| crystal | case | functional | remark | result |
|---|---|---|---|---|
| interstitial O near the interface of SiO2 on the polar faces of 4H-SiC | 0.6 Å into the amorphous SiO2 from interface 2, the C face, (000-1), of 4H-SiC against SiO2, bonded to 1 C + 2 Si at charge +2, bonded to 2 Si at charge -2 | DFT-HSE06 | one site in one model | spin-only total magnetic moment of the supercell, charge state -2 0.00 μB; minimum bond length at the O atom (O–Si bond), charge state -2 1.601 Å; IAO charge of the O atom, charge state -2 -0.94 e |
| antipolar orthorhombic (Pbca) Hf0.5Zr0.5O2 with Ce on 12.5% of the cation sites | clamped to the polar phase's (001) plane at +2% biaxial strain, in its own lowest orientation, one quasi-random Hf14Zr14Ce4O64 cell | r2SCAN+rVV10 | not checked against measurements | energy relative to the polar orthorhombic Pca2_1 film -12.3 meV per formula unit |